{"compound": "RbPdF4", "space_group": "C2/c", "method": "r2SCAN", "volume [Å³/atom]": 16.0}
{"compound": "intermetallic Y₃Sc₄Pd₄", "space_group": "Immm, #71", "method": "r2SCAN", "resistivity times mean free path along worst axis [×10⁻¹⁶ Ω m²]": 53.7}
{"compound": "intermetallic Ta₃Nb₈Pt₂", "space_group": "P1̄, #2", "method": "r2SCAN", "mean Bader basin volume (Ta) [Å³]": 17.2, "mean Bader basin volume (Nb) [Å³]": 16.3, "mean Bader basin volume (Pt) [Å³]": 22.4}
{"compound": "intermetallic Mg₈In₂Sn", "space_group": "C2/m, #12", "method": "r2SCAN", "formation energy [eV/atom]": -0.09}
{"compound": "niobium nickel germanide (NbNi₄Ge₂)", "space_group": "P4₂/mnm, #136", "method": "r2SCAN", "volume [Å³/atom]": 12.7}
{"compound": "Bi₃O₁₀As₂", "space_group": "P1̄, #2", "method": "r2SCAN", "formation energy [eV/atom]": -1.30}
{"compound": "C2H4F7OSb", "space_group": "P21/c", "method": "r2SCAN+rVV10", "quadrupole coupling size (O) [MHz]": 7.57, "highest NQR line (O) [MHz]": 2.15}
{"compound": "V₂Nb₄Ge₃C₃", "space_group": "C2/c, #15", "method": "r2SCAN", "volume [Å³/atom]": 13.5}
{"compound": "Rb5IO6", "space_group": "C2/m", "method": "r2SCAN", "volume [Å³/atom]": 19.7}
{"compound": "C₃₂H₂₈Br₂CuN₄", "space_group": "P1̄, #2", "method": "r2SCAN+rVV10", "quadrupole coupling size (Br) [MHz]": 216, "highest NQR line (Br) [MHz]": 110}
{"compound": "intermetallic Ba₂PdAu", "space_group": "P2₁/m, #11", "method": "r2SCAN", "volume [Å³/atom]": 32.3}
{"compound": "intermetallic CrAgAu₆", "space_group": "P4/mmm, #123", "method": "r2SCAN", "sizes of spin moments (with spin-orbit coupling, Cr) [μB]": 3.84, "net spin moment (with spin-orbit coupling) [μB per formula unit]": 4.39}
{"compound": "ordered AgTe₀.₅Se₀.₅S", "space_group": "Cc, #9", "method": "r2SCAN+rVV10", "mean Bader charge (Ag) [e]": 0.42, "mean Bader charge (Te) [e]": 1.06, "mean Bader charge (Se) [e]": -0.52, "mean Bader charge (S) [e]": -0.69}
{"compound": "strontium calcium cobalt oxide (SrCaCoO₄)", "space_group": "P1̄, #2", "method": "r2SCAN+U", "field gradient Vzz (Sr) [×10²¹ V/m²]": -6.65, "field gradient's asymmetry (Sr)": 0.73, "quadrupole coupling size (Sr) [MHz]": 49.1, "highest NQR line (Sr) [MHz]": 7.82, "field gradient Vzz (Ca) [×10²¹ V/m²]": -2.94, "field gradient's asymmetry (Ca)": 0.56}
{"compound": "Sc₃AsTe₂", "space_group": "C2/c, #15", "method": "r2SCAN", "remark": "metallic, and in good metals electrons carry most of the heat", "bulk over shear modulus": 1.68, "longitudinal sound speed [km/s]": 4.88, "transverse sound speed [km/s]": 2.81, "mean sound speed [km/s]": 3.12, "Debye temperature [K]": 323, "minimum lattice thermal conductivity [W/(m K)]": 0.71}
{"compound": "beryllium iron fluoride (Be₂FeF₆)", "space_group": "C2/c, #15", "method": "HSE06", "calculated least direct gap [eV]": 4.19}